First-principles data

| Compound | Method | Remark | E_diss at 0 K [eV] |
|---|---|---|---|
| gas-phase dissociation ZnMe(OtBu)⁺ → ZnMe + OtBu⁺ (rearranged) | ωB97M-V//ωB97X-D3(BJ) | not checked against measurements | 0.96 |